DFT results

* monoclinic NbTaTiO6 [#12]: DFT-PBEsol E_f -2.83 eV per atom
* monoclinic HfSnS2Se2 [#10]: PBE+D3(BJ) E_f -0.90 eV per atom